Simulation summary

[r2SCAN] Ga₂PdCa₅ (I4/mcm, No. 140): interband part of Im ε(ω) at a photon energy of 0.5 eV = 66, interband part of Im ε(ω) at a photon energy of 0.75 eV = 45, interband part of Im ε(ω) at a photon energy of 1 eV = 26, interband part of Im ε(ω) at a photon energy of 1.25 eV = 20, interband part of Im ε(ω) at a photon energy of 1.5 eV = 23, interband part of Im ε(ω) at a photon energy of 2 eV = 13